DFT results

- BeMgSe₂ (space group P-4m2): DFT-r2SCAN harmonic average of the effective mass of holes over crystal directions 0.499 m₀
- K₂LiAgThO₄ (space group Cm): DFT (LDA) (remark: doubtful) harmonic average of the effective mass of holes over crystal directions 3.857 m₀
- Cs₂AgCl (space group P4/mmm): DFT-r2SCAN harmonic average of the effective mass of holes over crystal directions 0.369 m₀
- BaBeGeO₄ (space group Cm): DFT-r2SCAN (remark: doubtful) harmonic average of the effective mass of holes over crystal directions 2.160 m₀
- RbScGeBr₂Cl₄ (space group C2): vdW-DF-cx (remark: doubtful) harmonic average of the effective mass of holes over crystal directions 3.011 m₀
- ZnPSe₂S (space group P-1): r²SCAN+rVV10 (remark: doubtful) harmonic average of the effective mass of holes over crystal directions 0.657 m₀
- Na2LiSb (space group P63/mmc): vdW-DF-cx harmonic average of the effective mass of holes over crystal directions 0.344 m₀, modulus of rigidity (Hill average) 17.29 GPa, aggregate Young's modulus Y (VRH) 41.04 GPa, C11 51.09 GPa, C12 10.49 GPa, C13 6.46 GPa
- CdInPSe (space group R3m): mBJ harmonic average of the effective mass of holes over crystal directions 0.290 m₀